DFT results

| Formula | Symmetry | Case | Functional | Result | expt. |
|---|---|---|---|---|---|
| matlockite (PbFCl) | P4/nmm | - | PBE | lattice constant a 4.143 Å; cell length c 7.369 Å; calculated density 6.869 g cm⁻³; average nearest-neighbour interatomic distance 2.751 Å | a = 4.1, c = 7.22 Å (matlockite, single crystal, X-ray rotation and Laue), density = 7.05 g/cm³ (tetragonal, 298 K) |
| CdTeMoO6 | P-421m | +2% biaxial strain in the (001) plane | PBE+D3(BJ) | lattice constant a 5.404 Å; cell length c 8.954 Å; calculated density 5.486 g cm⁻³; average nearest-neighbour interatomic distance 1.878 Å; minimum first-shell coordination distance d_min of Mo 1.723 Å; largest Mo–ligand distance in the first coordination shell 1.879 Å | unstrained CdTeMoO6 (tetragonal, P-421m): a = 5.284 Å, density = 5.59 g/cm³ (directly measured density) |